Simulation summary

Formula	Case	Functional	Remark	Result
aqueous conversion of [Hg(NH2OH)(H2O)5]²⁺ (distorted octahedral, singlet, ligand bound by 1 amine N, protonated at O on N) to [Hg(NH2OH)(H2O)4]²⁺ (trigonal bipyramidal, singlet, ligand bound by 1 amine N, protonated at O on N)	balanced by liquid water; ligand, in any protonation state: hydroxylamine	ωB97M-V/SMD//B3LYP-D4 with no outer waters	not checked against measurements	standard Gibbs energy change at 25 °C 4.3 kJ/mol
dissociation of adsorbed CHNC(CH₃)NC into adsorbed CNC(CH₃)NC and H on Ru(10-15)	-	rev-vdW-DF2	-	C-H distance in the transition state (breaking bond) 1.55 Å; magnitude of the transition state's imaginary frequency (rigid slab) 611 cm-1; net Bader charge on the adsorbate in the transition state -1.10 e; zero-point correction to the forward barrier -0.15 eV
monoclinic gallia	missing O atom (VO), charge +1, spin 1/2, on the O site with 3 Ga at a mean 1.91 Å, about Cs symmetry, nucleus: Ga with 3 O at 1.84 to 1.87 Å, with the most spin	DD-PBE0 on HSE06 geometries	this charge is never the stable one; the isotropic part lacks core polarization	isotropic ⁶⁹Ga hyperfine coupling a 2133 MHz; axial ⁶⁹Ga hyperfine coupling b (A∥ = a + 2b) 74.9 MHz
a-SiO₂ (4.1 OH/nm²)	reaction [CHO2]* + Mo(CO)6 → [CHO2]Mo(CO)5* + CO at a full inhibitor layer of HCOOH (bound by HCOOH + OH* → CHO2* + H2O; 4.1 per nm²), 1.45 nm² supercell, gas pressure 10 Pa	transition-state theory on HSE06-D3(BJ)//r2SCAN+rVV10	not checked against measurements; from a constrained structure, not a true saddle; one patch of a glass that a learned potential made; the slab has a lower form; with estimated vibrations	Arrhenius activation energy of the reaction from the adsorbed state (250 °C) 1.43 eV; log10 of the rate constant of the reaction from the adsorbed state in s⁻¹ (250 °C) -0.9; log10 of the reverse rate constant in s⁻¹ (250 °C) 7.2; log10 of the reaction probability per collision (250 °C) -12.6